DFT results

formula; system; functional; remark; result
CoH(PF3)4 on the Co/Si-terminated (100) surface of CoSi at an initial I coverage of 3.8 atoms nm⁻²; 1.56 nm² cell; rev-vdW-DF2; the search may have missed a lower arrangement of the layer; "q_Bader(ads) -0.12 e; Δφ on adsorption -0.15 eV; upper end of the adsorbate's harmonic vibrational spectrum 1965 cm⁻¹"
Si2H6 adsorbed on the C6H6-precovered, Si-terminated C54-TiSi2(111) surface (1.7 C6H6/nm²); 1.82 nm² cell; rev-vdW-DF2; "an adsorbed state may be short-lived; it may split as it lands"; "q_Bader(ads) -0.60 e; Δφ on adsorption 0.14 eV; upper end of the adsorbate's harmonic vibrational spectrum 2128 cm⁻¹"
CCCC surface species on ScSi(010) with Sc and Si in the topmost layer (axis lengths c < a < b); -; rev-vdW-DF2; -; "q_Bader(ads) -1.63 e; change in work function due to adsorption of one adsorbate per 1.16 nm² 0.90 eV; upper end of the adsorbate's harmonic vibrational spectrum 1882 cm⁻¹"
surface-bound CHC on aluminum-terminated Ni2Al3(10-11); -; rev-vdW-DF2; -; "q_Bader(ads) -2.50 e; change in work function due to adsorption of one adsorbate per 1.21 nm² 0.05 eV; upper end of the adsorbate's harmonic vibrational spectrum 2940 cm⁻¹"
benzene adsorbed on Si(111), with one H on each top Si atom; coverage 0.87 per nm², intact; r2SCAN+rVV10; -; "total Bader charge summed over the adsorbate atoms, net of nuclear charge 0.01 e; vacuum-level change caused by the adsorbate -0.07 eV"
adsorbed SiHCl3 on hydroxylated bixbyite-type In2O3(111), 3.4 bridging OH/nm²; coverage 0.56 per nm², intact; r2SCAN+rVV10; -; "total Bader charge summed over the adsorbate atoms, net of nuclear charge 0.04 e; vacuum-level change caused by the adsorbate 0.86 eV"
HI adsorbate on the Ru(0001) slab with a pre-existing adlayer of 1.9 Cp rings/nm²; 1.59 nm² cell; rev-vdW-DF2; -; "q_Bader(ads) -0.03 e; Δφ on adsorption -0.12 eV; upper end of the adsorbate's harmonic vibrational spectrum 1360 cm⁻¹"
Rh(CH3C(O)CHC(CH2)O)(acac)2 adsorbed on Rh(100); acac: acetylacetonate; rev-vdW-DF2; -; "q_Bader(ads) -1.36 e; change in work function due to adsorption of one adsorbate per 1.82 nm² -1.02 eV; upper end of the adsorbate's harmonic vibrational spectrum 3081 cm⁻¹"